Simulation summary

We ran GGA-PBEsol on a (110) film of ScPt2In (about 7 Å thick, with Al for the outermost In) (remark: doubtful) and found that its mean density of states in a window of roughly ±0.2 eV centred on EF is 0.366 states/eV per atom.
We ran PBEsol+D3 on Ca2AuGa (Amm2, no. 38) and found that its mean density of states in a window of roughly ±0.2 eV centred on EF is 0.796 states/eV per atom and its average Fermi velocity is 4.307 10⁵ m/s.
We ran GGA-PBEsol on the (110) surface of Ti3CoPd2 (P4/mmm) (7.9 Å film) and found that its mean density of states in a window of roughly ±0.2 eV centred on EF is 1.452 states/eV per atom, its spin polarization near EF is 7.24 % and its maximum atom-resolved spin moment is 0.627 Bohr magnetons.
We ran GGA-PBEsol on TaNiB (Cmcm, no. 63) and found that its mean density of states in a window of roughly ±0.2 eV centred on EF is 0.340 states/eV per atom.
We ran HSE on a (100)-oriented WPd3 surface (I4/mmm, no. 139) (3.8 Å slab) (remark: doubtful) and found that its mean density of states in a window of roughly ±0.2 eV centred on EF is 0.464 states/eV per atom.
We ran BEEF-vdW on a (100)-oriented Ti2Ag surface (I4/mmm, no. 139) (7.3 Å slab) and found that its mean density of states in a window of roughly ±0.2 eV centred on EF is 1.446 states/eV per atom.
When the (100) surface of YbAu2Si2 (I4/mmm) (8.5 Å film) is calculated with HSE03 (remark: doubtful), the mean density of states in a window of roughly ±0.2 eV centred on EF is 0.297 states/eV per atom.
We ran LDA on the (11-20) surface of La2NiCuGe2 (P-6m2) (4.2 Å film) and found that its mean density of states in a window of roughly ±0.2 eV centred on EF is 0.987 states/eV per atom.
We ran HISS on a (11-20)-oriented TaNbInC surface (P-6m2, no. 187) (6.3 Å slab) and found that its mean density of states in a window of roughly ±0.2 eV centred on EF is 0.370 states/eV per atom.
When the (11-20) surface of MnFe2Ni (P3m1) (7.3 Å film) is calculated with MS0, the mean density of states in a window of roughly ±0.2 eV centred on EF is 0.647 states/eV per atom, the spin polarization near EF is -47.68 % and the maximum atom-resolved spin moment is 4.206 Bohr magnetons.
When AgOF (C2/m) is calculated with r2SCAN+D3(BJ), the mean density of states in a window of roughly ±0.2 eV centred on EF is 0.717 states/eV per atom.
We ran rev-vdW-DF2 on HfN (P6_3/mmc, no. 194) and found that its mean density of states in a window of roughly ±0.2 eV centred on EF is 0.260 states/eV per atom.
When the (010) surface of BaTeSe (Imm2) (11.0 Å film) is calculated with GGA-PBEsol, the mean density of states in a window of roughly ±0.2 eV centred on EF is 0.398 states/eV per atom.
When ZrCrGe (P-62m, no. 189) is calculated with WC, the mean density of states in a window of roughly ±0.2 eV centred on EF is 0.440 states/eV per atom, the spin polarization near EF is 10.58 % and the maximum atom-resolved spin moment is 1.855 Bohr magnetons.
We ran GGA-PBEsol on a (110)-oriented SrRhAuGa2 surface (P4/nmm, no. 129) (8.7 Å slab) (remark: doubtful) and found that its mean density of states in a window of roughly ±0.2 eV centred on EF is 0.443 states/eV per atom.
When a (110)-oriented PtPdCu2 surface (Fm-3m, no. 225) (6.3 Å slab) is calculated with LDA (remark: doubtful), the mean density of states in a window of roughly ±0.2 eV centred on EF is 1.350 states/eV per atom.